First-principles data

We ran DFT-PBEsol on Mn on the Fe site ($\mathrm{Mn_{Fe}}$) (next to 4 Co, 4 Fe and 4 Ni) in Fe-Co-Pd-Ni compound Fe$_5$CoPd$_2$Ni$_2$ [P4/mmm] (20% Mn) and found that its DOS within ~0.4 eV of E$_F$ is 0.950 states/eV per atom, its spin polarisation of the electronic states near the Fermi level is -36.64 %, its cell spin magnetic moment is 18 μ_B and its largest on-site spin moment is 3.053 μ_B.
When barium rhodium oxide (Ba$_4$RhO$_6$) [I4/mmm] is calculated with DFT (r2SCAN), the a is 3.983 Å and the c-axis lattice parameter is 24.24 Å.
When neutral O in an interstitial position ($\mathrm{O_{i}}$) in Cr$_4$Nb$_4$CN$_3$ [Amm2] (24-atom cell, from the pure elements) is calculated with DFT (LDA) (remark: doubtful: it includes the strain energy of another functional's geometry), the E$_f$ is 0.77 eV.
When a Cu3Au-type Ni$_3$Pt(3 1 1) slab (5.4 Å film) is calculated with hybrid DFT (HSE06) (remark: doubtful), the work function is 4.47 eV.
We ran hybrid DFT (HSE06) on Ba2Au5Sb3 [P-4m2] and found that its calculated electronic band gap is 0.00 eV.
When a (0 0 1)-oriented surface of titanium vanadium germanide (TiVGe) [P4/nmm] (14.0 Å film) is calculated with DFT (r2SCAN), the work function is 3.35 eV.
When a Nb$_2$Hf$_2$CN$_2$(0 1 0) slab [Imm2] (6.7 Å film) is calculated with PET-OMAD-S (machine-learned potential), the surface formation energy is 1.71 J m⁻².
When lead titanium tin oxide (PbTi$_2$SnO$_6$) [Amm2] is calculated with DFT-PBEsol, the a is 3.819 Å, the lattice parameter b is 7.620 Å, the c-axis lattice parameter is 8.940 Å, the D$_{calc}$ is 6.609 g/cm³, the average nearest-neighbor distance is 1.970 Å and the Ti–neighbour distance averaged over the 5 closest atoms is 1.926 Å.
When an ordered Mg$_{0.5}$Zn$_{0.5}$SiO$_3$(0 0 1) slab [C2/c] (7.4 Å film) is calculated with rigid-ion Morse (force field), the surface formation energy is 1.69 J m⁻².
We ran r2SCAN+D3(BJ)-ATM on a sheet of InSbS$_3$ [C2/m] (2 layers) and found that its cleavage energy is 0.23 J m⁻².
We ran rVV10 on Ge substituting for Ga (site 4 of 7) in Ga7AlSe5S3 [P3m1] (1 in 21) (remark: doubtful) and found that its calculated largest energy gap near the Fermi level is 0.397 eV.
We ran rMS-RPBEl on an ordered In$_{0.2}$Al$_{0.8}$As$_{0.4}$Sb$_{0.6}$(0 1 0) slab [Cm] (6.4 Å film) and found that its E$_{vac}$ − E$_{VBM}$ is 5.04 eV.
We ran PET-OMAD-S (machine-learned potential) on Al on the Ga site ($\mathrm{Al_{Ga}}$) in Ba-Mg-Ag-Ga compound BaMg$_2$Ag$_2$Ga$_2$ [R$\bar{3}$m] (1 in 8) and found that its ΔE$_{sub}$ is 0.36 eV.
When the Ti-Cu-Al compound TiCu$_3$Al$_2$ [P6$_3$/mmc] is calculated with SG4, the DOS within ~0.4 eV of E$_F$ is 0.467 states/eV per atom.
When Ba3Mg3In2Ga [P-62m] is calculated with hybrid DFT (HSE06), the DOS within ~0.4 eV of E$_F$ is 0.763 states/eV per atom.
When a SnCd$_2$S$_2$Se(11$\bar{2}$0) slab [P3m1] (4.0 Å film) is calculated with DFT (r2SCAN), the E$_{vac}$ − E$_{VBM}$ is 5.78 eV.